DFT results

Calculations on LaIn2SbTe6 [Pm] with r2SCAN+rVV10 (remark: without LO-TO splitting) yield a highest optical phonon frequency at Γ of 194 1/cm. With r²SCAN, we obtain for BaCaMg6La4 [I4/mmm] an electronic density of states near the Fermi level (within about 0.4 eV) of 0.936 states/eV per atom, a highest zone-center phonon frequency of the computed cell of 200.9 1/cm and an excess enthalpy over a mechanical mixture of P4/mmm BaMg3La2 and P4/mmm CaMg3La2 of 6.136 meV/atom. With HSE06+D3(BJ), we obtain for 3R-tungsten disulfide (-1.2% biaxial strain in the (0001) plane) a computed VBM–CBM gap of 1.6 eV. When unstrained WS2 (3R, R3m) is measured, the optical gap is 2.07 eV. With GGA-PBEsol, we obtain for LaPtN [P42/mmc] an electronic density of states near the Fermi level (within about 0.2 eV) of 0.505 states/eV per atom, an arithmetic mean of the Voigt and Reuss shear moduli of 41.34 GPa, a VRH Young's modulus of 112.9 GPa, a single-crystal elastic constant C11 of 255.8 GPa, a single-crystal elastic constant C12 of 185.8 GPa and a single-crystal elastic constant C13 of 78.62 GPa. Calculations on Cs2AsOF5 [I4mm] with GGA-PBEsol yield a single-crystal elastic constant C33 of 24.85 GPa, a single-crystal elastic constant C44 of 6.53 GPa, a ν_VRH of 0.334, a polycrystalline longitudinal sound velocity of 2.474 km/s, a S-wave velocity of the polycrystalline material of 1.235 km/s and a Debye temperature from elastic wave velocities of 151.4 K. Calculations on RuIr2Cu [P4/mmm] with PBEsol+SOC yield an electronic density of states near the Fermi level (within about 0.2 eV) of 0.806 states/eV per atom and an average electron speed at the Fermi level of 4.568 10⁵ m/s. With r2SCAN+SOC, we obtain for WZn2Ag [P4/mmm] (remark: doubtful) an average electron speed at the Fermi level of 7.474 10⁵ m/s. Calculations on BaMg2Ge2 [Fmmm] with PBEsol+D3 yield a computed VBM–CBM gap of 0.0 eV.